Simulation summary

We ran SevenNet-l3i5 (machine-learned potential) on trigonal Al6 Ga2 N7 P1 [P3m1, trigonal] and found that its Hill-averaged shear modulus GH is 57.58 GPa, its Hill Young's modulus EH is 154.0 GPa, its single-crystal elastic constant C11 is 258.8 GPa, its single-crystal elastic constant C12 is 100.7 GPa, its single-crystal elastic constant C13 is 96.44 GPa and its single-crystal elastic constant C33 is 320.8 GPa.
When trigonal As2 Ge1 Hf6 [P31m, trigonal] is calculated with HSE12s, the DOS near EF (about ±0.4 eV) is 0.316 states/eV per atom.